| Formula | Symmetry | Theory | Result |
|---|---|---|---|
| Cs₂ThIBr₅ | I4mm | r²SCAN+rVV10 | Th quadrupolar coupling magnitude 520 MHz; highest zero-field quadrupole resonance frequency of the Th nuclei 156 MHz; V_zz(I) 5.52 ×10²¹ V/m²; electric field gradient asymmetry η at the iodine nucleus 0.00; I quadrupolar coupling magnitude 91.9 MHz; highest zero-field quadrupole resonance frequency of the I nuclei 27.6 MHz |
| RbLu(SeO3)2 | P63mc | DFT (r2SCAN) | Lu quadrupolar coupling magnitude 712 MHz; highest zero-field quadrupole resonance frequency of the Lu nuclei 153 MHz |
| Ti₂PtAl | Immm | DFT (r2SCAN) | Al quadrupolar coupling magnitude 8.09 MHz; highest zero-field quadrupole resonance frequency of the Al nuclei 2.32 MHz |
| MgCrV(PO₄)₂F₂ | P-1 | r²SCAN+U | Cr quadrupolar coupling magnitude 17.6 MHz; highest zero-field quadrupole resonance frequency of the Cr nuclei 8.83 MHz; V_zz(V) -3.53 ×10²¹ V/m²; electric field gradient asymmetry η at the vanadium nucleus 0.87; V quadrupolar coupling magnitude 4.44 MHz; highest zero-field quadrupole resonance frequency of the V nuclei 0.874 MHz |
| C₆H₁₈CaN₂O₇ | C2/c | r²SCAN+rVV10 | N quadrupolar coupling magnitude 4.25 MHz; highest zero-field quadrupole resonance frequency of the N nuclei 3.47 MHz |
| CsRb₂Al₃F₁₂ | R-3m | DFT (r2SCAN) | Rb quadrupolar coupling magnitude 15.9 MHz; highest zero-field quadrupole resonance frequency of the Rb nuclei 7.93 MHz; V_zz(Al) -3.46 ×10²¹ V/m²; electric field gradient asymmetry η at the aluminum nucleus 0.07; Al quadrupolar coupling magnitude 12.3 MHz; highest zero-field quadrupole resonance frequency of the Al nuclei 3.67 MHz |
| CaNi | Cmcm | DFT (r2SCAN) | Ni quadrupolar coupling magnitude 10.9 MHz; highest zero-field quadrupole resonance frequency of the Ni nuclei 5.46 MHz |
| ScMgAu₄ | C2/m | DFT (r2SCAN) | Mg quadrupolar coupling magnitude 1.46 MHz; highest zero-field quadrupole resonance frequency of the Mg nuclei 0.435 MHz |
| CsLiF₂ | C2/c | DFT (r2SCAN) | Li quadrupolar coupling magnitude 0.099 MHz; highest zero-field quadrupole resonance frequency of the Li nuclei 0.050 MHz |
| ScSbTe | I4/mmm | r²SCAN+rVV10 | Sb quadrupolar coupling magnitude 430 MHz; highest zero-field quadrupole resonance frequency of the Sb nuclei 129 MHz; V_zz(Te) -4.13 ×10²¹ V/m²; electric field gradient asymmetry η at the tellurium nucleus 0.00 |
| ZnSc₃N₂ | P6₃/mmc | DFT (r2SCAN) | N quadrupolar coupling magnitude 0.135 MHz; highest zero-field quadrupole resonance frequency of the N nuclei 0.101 MHz |
| LaCoAl₂ | Cmcm | DFT (r2SCAN) | Co quadrupolar coupling magnitude 103 MHz; highest zero-field quadrupole resonance frequency of the Co nuclei 22.0 MHz; V_zz(Al) 2.33 ×10²¹ V/m²; electric field gradient asymmetry η at the aluminum nucleus 0.28; Al quadrupolar coupling magnitude 8.25 MHz; highest zero-field quadrupole resonance frequency of the Al nuclei 2.44 MHz |
| ScPd₅Cu₂ | Pbam | DFT (r2SCAN) | Cu quadrupolar coupling magnitude 8.28 MHz; highest zero-field quadrupole resonance frequency of the Cu nuclei 4.36 MHz |
| MgFe₂SbO₆ | P1 | r²SCAN+U | Sb quadrupolar coupling magnitude 24.8 MHz; highest zero-field quadrupole resonance frequency of the Sb nuclei 7.32 MHz |
| BaSr₂Ag | Cmcm | DFT (r2SCAN) | Sr quadrupolar coupling magnitude 7.72 MHz; highest zero-field quadrupole resonance frequency of the Sr nuclei 1.27 MHz; V_zz(Ag) -5.76 ×10²¹ V/m²; electric field gradient asymmetry η at the silver nucleus 0.82 |
| Ba₄Bi₃ | I-43d | r²SCAN+rVV10 | Bi quadrupolar coupling magnitude 57.7 MHz; highest zero-field quadrupole resonance frequency of the Bi nuclei 9.62 MHz |